DFT results

| crystal | system | functional | remark | result |
|---|---|---|---|---|
| hcp Ru(0001) / Mo-terminated A15 Mo3Si(001) junction | from bottom to top, interface supercell of 15:4 surface cells, strain no more than 1.1%, close-packed rows 14° off those of the crystal before | DFT (r2SCAN) | an idealized interface; the two crystals' first layers interlock | d_⊥ between lower Ru and upper Mo3Si 0.19 Å |
| interface between N-terminated rocksalt TaN(111) and fcc Cu(111) | from bottom to top, interface supercell of 9:13 surface cells, strain no more than 1.2%, close-packed rows 14° off those of the crystal before | DFT (r2SCAN) | an idealized interface; a layer is distorted or partly rebuilt | interlayer spacing (between the lower TaN and the upper Cu) 2.84 Å; minimum N-Cu distance between the bottom TaN layer and the top Cu layer 3.02 Å; minimum Ta-Cu distance between the bottom TaN layer and the top Cu layer 2.53 Å |